Simulation summary

Compound, Symmetry, System, Theory, Result
In2GaAlN4, "P-4m2, No. 115", -, SevenNet-l3i5 (machine-learned potential), formation energy -0.40 eV/atom
W2SeTe3, "Pm, No. 6", -1.5% uniaxial strain parallel to [010], r²SCAN+D3(BJ), lattice constant a 6.210 Å; lattice constant b 3.385 Å; lattice constant c 14.18 Å; density 9.265 g/cm³; mean distance to the nearest neighbour 2.674 Å; shortest distance from Se to its first shell of neighbours 2.518 Å